Relaxed structures from a DFT study of As on N's site next to interstitial Be in GaN (P63mc)

They can include metastable forms, forms that only their symmetry keeps from distorting, and reference structures, such as a clean host or a free molecule. Many lattices were held, and may come from another functional. Learned potentials proposed many of the starting structures, and made any amorphous part.

A supercell with the defect (1 As, 1 Be, 36 Ga and 35 N atoms, charge +2), relaxed in r2SCAN:
73
Lattice="-7.9599 2.7574 5.1846 7.9599 -2.7574 5.1846 4.7759 8.2721 5.1846" pbc="T T T"
N 0.033 1.828 1.961
Ga -1.552 0.927 2.608
Ga 1.619 0.922 2.588
N 1.668 0.997 4.543
N 0.037 3.633 4.544
N -3.19 3.693 4.547
N 3.182 3.704 4.513
N 6.409 -1.815 4.551
N 4.797 0.931 4.557
N -1.63 0.988 4.554
Ga 4.761 4.568 5.142
Ga 4.851 -0.901 5.192
Ga 0.019 1.807 5.182
Ga 6.393 1.794 5.228
Ga -3.187 1.896 5.227
Ga 3.241 1.895 5.186
Ga -1.548 4.513 5.177
Ga 1.589 4.579 5.192
Ga 3.123 7.391 5.158
N 4.833 -0.887 7.139
N 0.02 1.784 7.13
N 3.185 1.819 7.132
N -1.569 4.511 7.132
N 4.751 4.54 7.062
N -4.75 4.618 7.131
N 1.573 4.609 7.145
N -0.174 7.442 7.102
N 3.094 7.391 7.077
N 6.396 7.381 7.065
N 6.397 1.822 7.157
N -3.196 1.857 7.155
N 7.911 4.603 7.166
Ga 4.752 6.435 7.465
Ga 1.607 0.905 7.777
Ga 4.799 0.945 7.79
Ga 7.989 0.904 7.784
Ga -1.611 0.981 7.81
Ga 0.03 3.618 7.791
Ga -3.193 3.669 7.798
Ga 3.168 3.671 7.77
Ga 6.333 3.661 7.767
Ga 9.47 3.663 7.804
Ga -4.782 6.438 7.775
Ga 1.563 6.444 7.769
Ga 7.95 6.448 7.766
Ga -1.565 6.229 7.901
Ga 0.18 9.255 7.908
N 1.588 0.889 9.698
N 3.118 3.591 9.724
N 6.402 3.572 9.723
N 0.013 3.658 9.735
N 9.534 3.652 9.74
N 1.476 6.45 9.71
As 4.773 6.431 9.731
N 8.074 6.435 9.722
N -1.605 6.392 9.778
N -3.214 9.201 9.769
N 0.026 9.183 9.787
Ga 7.964 4.578 10.282
Ga -1.579 10.115 10.329
Ga 0.033 1.829 10.382
Ga 3.156 1.78 10.369
Ga 4.751 4.276 10.394
Ga 1.582 4.604 10.359
Ga -0.067 7.349 10.414
Ga 6.637 7.51 10.395
Ga 2.924 7.492 10.464
Be 6.326 5.526 12.029
N 1.616 4.61 12.308
N 4.92 4.623 12.375
N 6.409 7.198 12.378
N 3.056 7.414 12.397
Ga 4.588 6.535 13.058

A supercell with the defect (1 As, 1 Be, 36 Ga and 35 N atoms, charge +2), relaxed in HSE06:
73
Lattice="-7.9599 2.7574 5.1846 7.9599 -2.7574 5.1846 4.7759 8.2721 5.1846" pbc="T T T"
N 0.031 1.827 1.962
Ga -1.554 0.926 2.608
Ga 1.617 0.92 2.587
N 1.668 0.996 4.544
N 0.035 3.633 4.546
N -3.189 3.692 4.549
N 3.182 3.703 4.515
N 6.408 -1.815 4.552
N 4.797 0.93 4.558
N -1.63 0.987 4.556
Ga 4.761 4.568 5.14
Ga 4.851 -0.902 5.193
Ga 0.019 1.807 5.184
Ga 6.392 1.795 5.227
Ga -3.187 1.895 5.225
Ga 3.24 1.895 5.186
Ga -1.548 4.513 5.178
Ga 1.588 4.58 5.191
Ga 3.123 7.391 5.157
N 4.829 -0.89 7.142
N 0.019 1.787 7.133
N 3.185 1.819 7.133
N -1.57 4.517 7.136
N 4.752 4.54 7.061
N -4.75 4.616 7.132
N 1.573 4.608 7.146
N -0.177 7.444 7.101
N 3.097 7.389 7.078
N 6.396 7.38 7.064
N 6.394 1.821 7.157
N -3.195 1.857 7.155
N 7.914 4.602 7.165
Ga 4.756 6.433 7.461
Ga 1.606 0.914 7.78
Ga 4.799 0.942 7.79
Ga 7.985 0.903 7.785
Ga -1.612 0.98 7.811
Ga 0.028 3.622 7.792
Ga -3.192 3.668 7.798
Ga 3.17 3.671 7.769
Ga 6.334 3.66 7.764
Ga 9.473 3.663 7.804
Ga -4.789 6.434 7.778
Ga 1.572 6.44 7.772
Ga 7.951 6.447 7.763
Ga -1.567 6.236 7.9
Ga 0.174 9.254 7.906
N 1.588 0.89 9.7
N 3.12 3.59 9.726
N 6.402 3.571 9.722
N 0.013 3.659 9.737
N 9.532 3.654 9.74
As 4.776 6.429 9.734
N 8.075 6.436 9.722
N 1.479 6.45 9.712
N -1.605 6.392 9.776
N -3.214 9.201 9.767
N 0.026 9.184 9.785
Ga 7.962 4.579 10.279
Ga -1.579 10.115 10.328
Ga 0.031 1.829 10.383
Ga 3.157 1.779 10.369
Ga 4.753 4.27 10.393
Ga 1.583 4.603 10.361
Ga -0.067 7.349 10.411
Ga 6.643 7.513 10.394
Ga 2.924 7.494 10.468
Be 6.323 5.528 12.016
N 1.615 4.61 12.311
N 4.919 4.624 12.373
N 6.409 7.199 12.377
N 3.06 7.413 12.4
Ga 4.591 6.534 13.056

A supercell with the defect (1 As, 1 Be, 36 Ga and 35 N atoms, charge +2), relaxed in PBEsol:
73
Lattice="-7.9599 2.7574 5.1846 7.9599 -2.7574 5.1846 4.7759 8.2721 5.1846" pbc="T T T"
N 0.03 1.827 1.962
Ga -1.554 0.925 2.61
Ga 1.617 0.921 2.588
N 1.668 1.001 4.542
N 0.036 3.632 4.545
N -3.189 3.693 4.548
N 3.181 3.705 4.514
N 6.411 -1.816 4.553
N 4.796 0.93 4.558
N -1.628 0.986 4.556
Ga 4.761 4.568 5.14
Ga 4.854 -0.901 5.195
Ga 0.018 1.807 5.186
Ga 6.392 1.795 5.227
Ga -3.187 1.894 5.226
Ga 3.242 1.897 5.187
Ga -1.548 4.511 5.18
Ga 1.587 4.579 5.194
Ga 3.125 7.39 5.159
N 4.83 -0.89 7.142
N 0.018 1.788 7.132
N 3.186 1.821 7.132
N -1.57 4.517 7.135
N 4.751 4.539 7.062
N -4.752 4.616 7.131
N 1.572 4.609 7.145
N -0.173 7.442 7.097
N 3.099 7.389 7.081
N 6.397 7.381 7.065
N 6.394 1.821 7.157
N -3.195 1.857 7.155
N 7.913 4.602 7.167
Ga 4.757 6.432 7.466
Ga 1.606 0.911 7.779
Ga 4.798 0.943 7.791
Ga 7.986 0.903 7.786
Ga -1.611 0.981 7.813
Ga 0.027 3.622 7.793
Ga -3.192 3.671 7.799
Ga 3.169 3.673 7.77
Ga 6.333 3.66 7.766
Ga 9.473 3.662 7.805
Ga -4.786 6.436 7.776
Ga 1.566 6.443 7.77
Ga 7.951 6.448 7.765
Ga -1.566 6.241 7.9
Ga 0.17 9.251 7.906
N 1.587 0.889 9.7
N 3.114 3.589 9.723
N 6.403 3.569 9.721
N 0.012 3.658 9.736
N 9.535 3.652 9.741
N 1.479 6.449 9.711
As 4.783 6.426 9.742
N 8.079 6.436 9.721
N -1.604 6.393 9.778
N -3.212 9.2 9.768
N 0.027 9.182 9.787
Ga 7.964 4.577 10.28
Ga -1.578 10.114 10.328
Ga 0.032 1.829 10.384
Ga 3.155 1.777 10.37
Ga 4.748 4.261 10.396
Ga 1.581 4.604 10.361
Ga -0.066 7.349 10.414
Ga 6.651 7.52 10.398
Ga 2.924 7.492 10.469
Be 6.313 5.534 11.971
N 1.613 4.61 12.309
N 4.911 4.617 12.374
N 6.41 7.209 12.378
N 3.058 7.414 12.4
Ga 4.593 6.533 13.056

A supercell with the defect (1 As, 1 Be, 36 Ga and 35 N atoms, charge +2), relaxed in RPBE:
73
Lattice="-7.9599 2.7574 5.1846 7.9599 -2.7574 5.1846 4.7759 8.2721 5.1846" pbc="T T T"
N 0.032 1.828 1.962
Ga -1.551 0.926 2.61
Ga 1.619 0.921 2.588
N 1.67 1.003 4.542
N 0.038 3.629 4.544
N -3.19 3.694 4.547
N 3.18 3.707 4.512
N 6.414 -1.816 4.553
N 4.797 0.931 4.558
N -1.628 0.986 4.555
Ga 4.761 4.57 5.139
Ga 4.856 -0.9 5.195
Ga 0.019 1.803 5.185
Ga 6.394 1.794 5.229
Ga -3.187 1.895 5.227
Ga 3.244 1.901 5.187
Ga -1.546 4.508 5.179
Ga 1.587 4.577 5.195
Ga 3.125 7.39 5.159
N 4.831 -0.889 7.141
N 0.019 1.784 7.13
N 3.185 1.821 7.132
N -1.569 4.514 7.133
N 4.749 4.539 7.063
N -4.751 4.618 7.131
N 1.57 4.61 7.146
N -0.175 7.443 7.096
N 3.096 7.39 7.083
N 6.395 7.382 7.066
N 6.396 1.821 7.159
N -3.197 1.858 7.156
N 7.91 4.603 7.17
Ga 4.754 6.433 7.469
Ga 1.607 0.906 7.776
Ga 4.798 0.944 7.79
Ga 7.989 0.904 7.785
Ga -1.612 0.983 7.812
Ga 0.028 3.619 7.793
Ga -3.193 3.672 7.8
Ga 3.166 3.674 7.77
Ga 6.33 3.661 7.767
Ga 9.469 3.661 7.807
Ga -4.784 6.44 7.773
Ga 1.559 6.446 7.765
Ga 7.948 6.449 7.766
Ga -1.564 6.238 7.901
Ga 0.174 9.25 7.908
N 1.587 0.888 9.698
N 3.111 3.588 9.722
N 6.403 3.567 9.722
N 0.013 3.658 9.736
N 9.535 3.65 9.743
N 1.478 6.45 9.707
As 4.788 6.424 9.747
N 8.082 6.435 9.721
N -1.605 6.392 9.78
N -3.212 9.2 9.769
N 0.028 9.181 9.79
Ga 7.962 4.578 10.279
Ga -1.579 10.113 10.327
Ga 0.035 1.83 10.385
Ga 3.154 1.775 10.37
Ga 4.746 4.256 10.398
Ga 1.582 4.607 10.359
Ga -0.067 7.349 10.417
Ga 6.656 7.523 10.401
Ga 2.924 7.49 10.466
Be 6.311 5.534 11.967
N 1.615 4.612 12.307
N 4.912 4.62 12.377
N 6.409 7.206 12.382
N 3.053 7.416 12.399
Ga 4.59 6.535 13.054
